Simulation summary

formula; space group; functional; density of states effective mass for electrons [m_0]; conduction band effective density of states N_c at 300 K [cm^-3]; energy distance from the lowest conduction band to the next [eV]; effective hole mass [m_0]; m_dh* [m_0]; effective density of states in the valence band at 300 K [cm^-3]
Ba₃(AsO₄)₂ (barium arsenate); R3̄m; r2SCAN meta-GGA; 0.44; 7.2e+18; 0.67; 3.9; 6.1; 3.7e+20